Computed values

anti-CdI2-type Ta<sub>2</sub>C, germanium substitutional on tantalum (Ge<sub>Ta</sub>), 1 in every 18 substituted by AM05 (remark: doubtful: it includes the strain energy of another functional's geometry) → substitution energy 3.32 eV